{"formula": "BaSrGa4O8", "sg": "P-31m", "xc": "PBEsol", "remark": "doubtful", "reciprocal of the direction-averaged inverse hole effective mass [m_e]": 2.934}
{"formula": "TiZrPtS6", "sg": "P3m1", "xc": "r2SCAN+D3(BJ)", "reciprocal of the direction-averaged inverse hole effective mass [m_e]": 1.300, "G_VRH [GPa]": 30.54, "Hill-averaged Young's modulus [GPa]": 74.38, "c11 [GPa]": 162.7, "c12 [GPa]": 38.47}
{"formula": "ZnSn3O4", "sg": "Pmm2", "xc": "r2SCAN+rVV10", "reciprocal of the direction-averaged inverse hole effective mass [m_e]": 0.522}
{"formula": "Cu2CdSnTeS3", "sg": "Cm", "xc": "r2SCAN+D3(BJ)", "remark": "doubtful: the gap is so narrow that the bands may be inverted", "reciprocal of the direction-averaged inverse hole effective mass [m_e]": 0.205}
{"formula": "LaScTa2O8", "sg": "C2", "xc": "PBEsol", "remark": "doubtful", "reciprocal of the direction-averaged inverse hole effective mass [m_e]": 2.301}
{"formula": "Ba2Ca2P2O", "sg": "I4/mmm", "xc": "r²SCAN", "reciprocal of the direction-averaged inverse hole effective mass [m_e]": 0.336}
{"formula": "GeBi2Te4", "sg": "R3m", "xc": "optB88-vdW", "reciprocal of the direction-averaged inverse hole effective mass [m_e]": 0.361}
{"formula": "ordered ZnS0.8Se0.2", "sg": "R3m", "xc": "r²SCAN", "reciprocal of the direction-averaged inverse hole effective mass [m_e]": 0.431}
{"formula": "Ti3Pt3SnSi2", "sg": "Imm2", "xc": "r²SCAN", "reciprocal of the direction-averaged inverse hole effective mass [m_e]": 0.726}
{"formula": "P2S3", "sg": "Pnma", "xc": "LDA", "reciprocal of the direction-averaged inverse hole effective mass [m_e]": 0.604}
{"formula": "GaAl6As5Sb2", "sg": "R3m", "xc": "SCAN+rVV10", "reciprocal of the direction-averaged inverse hole effective mass [m_e]": 0.237}
{"formula": "YAgS2", "sg": "C2", "xc": "r²SCAN", "reciprocal of the direction-averaged inverse hole effective mass [m_e]": 0.637}
{"formula": "Sc2Te3", "sg": "R-3c", "xc": "AM05", "remark": "doubtful: the gap is so narrow that the bands may be inverted", "reciprocal of the direction-averaged inverse hole effective mass [m_e]": 0.116}
{"formula": "CdZnIn4O8", "sg": "R3m", "xc": "LDA", "remark": "doubtful", "reciprocal of the direction-averaged inverse hole effective mass [m_e]": 1.406}
{"formula": "AlSiTe", "sg": "R-3m", "xc": "r2SCAN+rVV10", "reciprocal of the direction-averaged inverse hole effective mass [m_e]": 0.345}
{"formula": "Al5As2Sb3", "sg": "I-4m2", "xc": "r2SCAN-L", "reciprocal of the direction-averaged inverse hole effective mass [m_e]": 0.237}
{"formula": "Au2Al2Se3Te", "sg": "C2", "xc": "PBEsol", "remark": "doubtful", "reciprocal of the direction-averaged inverse hole effective mass [m_e]": 0.591}
{"formula": "Rb2Li2SeTe", "sg": "P4mm", "xc": "r²SCAN", "remark": "doubtful", "reciprocal of the direction-averaged inverse hole effective mass [m_e]": 0.902}
{"formula": "SbNSe", "sg": "P21/c", "xc": "r2SCAN+D3(BJ)", "remark": "doubtful: it relaxed to a cell whose proportions differ from the given one's by over 8%", "reciprocal of the direction-averaged inverse hole effective mass [m_e]": 0.471, "frequency of the highest optical mode at Γ in the computed cell [cm⁻¹]": 2407}
{"formula": "LiSrBi", "sg": "P63/mmc", "xc": "SOGGA11", "reciprocal of the direction-averaged inverse hole effective mass [m_e]": 0.203, "G_VRH [GPa]": 24.27, "Hill-averaged Young's modulus [GPa]": 57.04, "c11 [GPa]": 72.13, "c12 [GPa]": 13.68}
{"formula": "KHCl2", "sg": "R-3m", "xc": "BEEF-vdW", "remark": "doubtful", "reciprocal of the direction-averaged inverse hole effective mass [m_e]": 2.164}
{"formula": "RbAgGaF5", "sg": "Pmmm", "xc": "r2SCAN+D4", "remark": "doubtful", "reciprocal of the direction-averaged inverse hole effective mass [m_e]": 6.953}
{"formula": "Fr5CuO2Po", "sg": "P4/mmm", "xc": "r2SCAN+rVV10", "remark": "doubtful: the gap is so narrow that the bands may be inverted", "reciprocal of the direction-averaged inverse hole effective mass [m_e]": 2.133}
{"formula": "LiTiPdAl", "sg": "F-43m", "xc": "vdW-DF-cx", "reciprocal of the direction-averaged inverse hole effective mass [m_e]": 1.150, "G_VRH [GPa]": 75.05, "Hill-averaged Young's modulus [GPa]": 186.7, "c11 [GPa]": 176.9, "c12 [GPa]": 93.60}
{"formula": "NaPS2", "sg": "R3m", "xc": "TASK", "reciprocal of the direction-averaged inverse hole effective mass [m_e]": 0.679}
{"formula": "MgZn4Te4S", "sg": "I-4", "xc": "PBEsol", "reciprocal of the direction-averaged inverse hole effective mass [m_e]": 0.265, "G_VRH [GPa]": 21.88, "Hill-averaged Young's modulus [GPa]": 57.42, "c11 [GPa]": 75.07, "c12 [GPa]": 35.86}
{"formula": "Ge2Sn2TeSSe2", "sg": "Cm", "xc": "r²SCAN", "remark": "doubtful: the gap is so narrow that the bands may be inverted", "reciprocal of the direction-averaged inverse hole effective mass [m_e]": 0.164}
{"formula": "Cu2HfTe3", "sg": "P21/m", "xc": "r²SCAN", "reciprocal of the direction-averaged inverse hole effective mass [m_e]": 0.403}
{"formula": "BeHg2Te3", "sg": "Cmc21", "xc": "r²SCAN", "reciprocal of the direction-averaged inverse hole effective mass [m_e]": 0.173}
{"formula": "NaBa2AgBr6", "sg": "R3", "xc": "r²SCAN", "remark": "doubtful", "reciprocal of the direction-averaged inverse hole effective mass [m_e]": 2.799}
{"formula": "Cs2BaZn2Se4", "sg": "C2/m", "xc": "PBEsol", "remark": "doubtful", "reciprocal of the direction-averaged inverse hole effective mass [m_e]": 0.704}
{"formula": "LiAgGa2Se4", "sg": "I-4", "xc": "r2SCAN+SOC", "reciprocal of the direction-averaged inverse hole effective mass [m_e]": 0.420}